LaAu2ZnAl2 (P-3m1), (11-20) facet, 8.8 Å film
functional: r²SCAN+SOC
remark: doubtful
average DOS within approximately ±0.2 eV of the Fermi level: 0.508 states/eV per atom

TaNb3Mo (P-1), (010) surface, 10.3 Å film
functional: HSE06
average DOS within approximately ±0.2 eV of the Fermi level: 0.805 states/eV per atom